Calculations on a neutral Pt monovacancy in Mg₄IrPtSi₂ (No. 187) (32-atom cell, μ_i = μ_i(pure element)) with vdW-DF3-opt1 (remark: doubtful: it includes the strain energy of another functional's geometry) yield a formation energy E_f of 4.06 eV. Calculations on a neutral Sr vacancy in SrLaRh2N2 (P-4m2) (24-atom cell, from the pure elements) with r2SCAN-L (remark: doubtful: it includes the strain energy of another functional's geometry) yield a formation energy E_f of 3.76 eV. With r2SCAN+SOC, we obtain for a neutral Ti monovacancy (site 2 of 2) in Ti₄GeC₂P (No. 187) (32-atom cell, μ_i = μ_i(pure element)) (remark: doubtful: it includes the strain energy of another functional's geometry) a formation energy E_f of 5.12 eV. With PET-OMat-S (machine-learned potential), we obtain for a neutral Ga antisite on the Cu site in Cu₂MnGaSe₄ (No. 121) (32-atom cell, μ_i = μ_i(pure element)) a formation energy E_f of -0.88 eV.